DFT results

O vacancy near the a-Al2O3/SnO(001) interface, 1.7 Å into the amorphous Al2O3 from interface 1, total charge +1, reaction: H in the O vacancy → the vacancy + H on a nearby anion
functional: r²SCAN+rVV10 + harmonic transition-state theory
remark: one path at one site in one model; the products have a lower arrangement; only H's modes are counted; no tunnelling; not checked against measurements
kr,H/kr,D at 125 °C: 4.0
kr,H/kr,D at 400 °C: 2.4

reconstructed OH-terminated amorphous Al2O3 after substitution of OH by F at an areal density of 3.6 nm⁻², recoil ejection of AlF from the surface, 28.56 eV outward normal kick, whole AlF moiety with shared ligands, anchored by 4 Al-O and 1 F-Al bonds, Al 2.39 Å below the highest atom, 1.11 nm² cell, 0 K, 1 trajectory
functional: r²SCAN molecular dynamics
remark: a learned potential made the glass
potential energy gained by the system at time 4.98 fs: 2.05 eV
potential energy gained by the system at time 10.23 fs: 4.95 eV
potential energy gained by the system at time 14.8 fs: 6.68 eV
potential energy gained by the system at time 20.57 fs: 8.34 eV
potential energy gained by the system at time 27.42 fs: 10.40 eV
potential energy gained by the system at time 34.05 fs: 12.81 eV

a single In adatom on bare Ge(100), with buckled dimers (p(2×2))
functional: HSE06//r²SCAN+rVV10
remark: the same calculation in r2SCAN+rVV10 missed its lab check on barriers; may depend on the cell and k-mesh
ΔE_hop, easy direction: 0.172 eV
activation energy for surface diffusion by hopping, second-lowest-barrier direction: 0.248 eV

interstitial H in amorphous In-Ga-Zn oxide (In:Ga:Zn = 2:1:2), 161-atom sample no. 6, Fermi level at the conduction band minimum, against ½H2
functional: HSE
remark: a learned potential made the glass; the activation energy is too high, to judge by measurements
sum of the lowest formation energy and the long-range migration barrier, charge +1: 0.15 eV

HBr on clean Re(0001), 0.95 intact molecules per nm²
functional: rev-vdW-DF2
remark: the same calculation in r2SCAN+rVV10 missed its lab check; at best metastable, as a reacted form is lower in r2SCAN+rVV10
E_ads (negative for stable adsorption): -0.43 eV

a-In–Ga–Zn–O with cation ratio In:Ga:Zn = 5:1:6, In atom (bonded to 6 O at 2.09 to 2.52 Å), pristine, quenched model 6
functional: r²SCAN with semicore states
remark: such values missed their lab check, which had only other elements; a learned potential made the glass
QCC C_Q for In-115: 260 MHz

2H-AlN, K-on-Al substitution, q = -2
functional: PBEsol (partly with r²SCAN force constants) + T-matrix
remark: not checked against measurements; the defect's scattering is probably a little low; a charged defect's resonance can depend on the cell's size
lowest resonant phonon-scattering frequency, sharp or broad, from the scattering phase shifts: 3.7 THz

(Al, W)-codoped t-HfO2 (P42/nmc) with dopants on 6.25% and 3.12% of cation sites, respectively, fully relaxed, single Hf29Al2WO64 SQS
functional: r²SCAN+rVV10
remark: not checked against measurements; the tetragonal cell is distorted, and is tetragonal only on average
shortest pseudocubic lattice parameter: 5.029 Å
intermediate pseudo-cubic cell parameter: 5.050 Å
largest pseudocubic lattice parameter: 5.208 Å